Simulation summary

DFT (LDA) run on monoclinic CoGe (space group C2/m, #12) finished: min. NN distance for Co = 2.324 Å
DFT-PBEsol run on CoFe (space group P2/c, #13) finished: min. NN distance for Co = 2.406 Å
DFT-PBEsol run on monoclinic CoSb2 (space group P2_1/c, #14) finished: min. NN distance for Co = 2.479 Å